Calculated properties

| compound | symmetry | case | method | remark | defect formation energy [eV] |
|---|---|---|---|---|---|
| Ge<sub>8</sub>S<sub>3</sub>SeTe<sub>4</sub> | P1 | neutral fluorine interstitial, 32-atom simulation cell, with respect to the elemental phases | HSE06 | doubtful: it includes the strain energy of another functional's geometry | -2.15 |
| Mo<sub>2</sub>Si<sub>4</sub>TaTi | Pmm2 | neutral silicon vacancy (next to 2 Mo, 6 Si, 2 Ta and 2 Ti), 32-atom simulation cell, with respect to the elemental phases | MS-B86bl | doubtful: it includes the strain energy of another functional's geometry | 2.16 |
| Au<sub>2</sub>PdSn<sub>2</sub> | C2/c | neutral gold vacancy, 30-atom simulation cell, with respect to the elemental phases | GGA-PBEsol | - | 0.45 |
| Hf<sub>4</sub>S<sub>8</sub>Te<sub>2</sub>Zr | - | neutral sulfur vacancy (site 2 of 4) in a sheet, 30-atom simulation cell, with respect to the elemental phases | MACE-MPA-0 (machine-learned potential) | - | 2.85 |
| Y2CoZn | Fm-3m | neutral Zn-on-Y antisite, 32-atom cell, from the pure elements | LDA | doubtful: it includes the strain energy of another functional's geometry | 1.74 |
| CaLa<sub>2</sub>Zn<sub>3</sub> | P4/mmm | neutral calcium vacancy, 24-atom simulation cell, with respect to the elemental phases | r²SCAN | - | 2.10 |
| Al<sub>3</sub>Nb<sub>2</sub>Ni | P6<sub>3</sub>/mmc | neutral aluminum-on-nickel antisite defect, 36-atom simulation cell, with respect to the elemental phases | BEEF-vdW | doubtful: it includes the strain energy of another functional's geometry | 0.97 |
| Li2UMo2O10 | P-1 | neutral O vacancy (site 2 of 5), 30-atom cell, from the pure elements | GGA-PBEsol | - | 4.95 |
| GaF3 | Cmcm | neutral F vacancy (site 2 of 4), 24-atom cell, Ga-rich | OFR2 | doubtful: it includes the strain energy of another functional's geometry | 1.91 |
| As<sub>3</sub>Ga<sub>8</sub>P<sub>2</sub>Sb<sub>3</sub> | P3m1 | neutral antimony self-interstitial, 48-atom simulation cell, with respect to the elemental phases | TM | doubtful: it includes the strain energy of another functional's geometry | 2.30 |
| Al<sub>4</sub>O<sub>7</sub>Zn | C2/c | neutral zinc-on-aluminum antisite defect (site 2 of 2), 48-atom simulation cell, with respect to the elemental phases | r²SCAN | doubtful: the cell isn't fully relaxed | 6.60 |
| SrAs | Immm | neutral As interstitial, 32-atom cell, Sr-rich | vdW-DF-C09 | doubtful: it includes the strain energy of another functional's geometry | 1.88 |
| Fe5GaGe2 | I4/mmm | neutral Fe vacancy (next to 8 Fe), 32-atom cell, from the pure elements | GGA-PBEsol | doubtful | 1.92 |
| BaPd<sub>2</sub>SbSn | P4/nmm | neutral tin vacancy, 30-atom simulation cell, with respect to the elemental phases | r²SCAN | - | 1.85 |
| CuIn2S2Se2 | C2 | neutral Se-on-Cu antisite, 35-atom cell, from the pure elements | r²SCAN | - | 1.48 |
| Al<sub>7</sub>Ba<sub>2</sub>Mg | P-4m2 | neutral barium vacancy, 30-atom simulation cell, with respect to the elemental phases | r2SCAN-L | doubtful: it includes the strain energy of another functional's geometry | 3.29 |
| GaPRb | C2/m | neutral gallium vacancy, 36-atom simulation cell, with respect to the elemental phases | GGA-PBEsol | - | 2.48 |
| Y7Pt2Se2 | Imm2 | neutral Y vacancy (next to 2 Pt and 2 Se), 33-atom cell, from the pure elements | HSE06 | doubtful: it includes the strain energy of another functional's geometry | 2.76 |
| GeO<sub>8</sub>TiZr<sub>2</sub> | P1 | neutral germanium-on-zirconium antisite defect (site 1 of 2), 36-atom simulation cell, with respect to the elemental phases | GGA-PBEsol | - | 5.62 |
| Bi<sub>4</sub>In<sub>5</sub>Sn<sub>2</sub> | P2/m | neutral indium vacancy (site 2 of 3), 33-atom simulation cell, with respect to the elemental phases | GGA-PBEsol | doubtful | 0.25 |
| TiV5Sn2 | P-4m2 | neutral Sn vacancy, 32-atom cell, from the pure elements | OFR2 | doubtful: it includes the strain energy of another functional's geometry | 3.53 |
| RbNiC2N2Br | I4/mmm | neutral Ni vacancy (next to 4 N), 28-atom cell, from the pure elements | r2SCAN+rVV10 | doubtful: the cell isn't fully relaxed | 4.13 |
| Al<sub>4</sub>La | I4/mmm | neutral boron interstitial, 25-atom cell, La-rich growth conditions | r²SCAN | - | 1.85 |
| C<sub>7</sub>Hf<sub>6</sub>Nb | R-3m | neutral hafnium vacancy (site 1 of 3), 42-atom simulation cell, with respect to the elemental phases | GGA-PBEsol | - | 8.50 |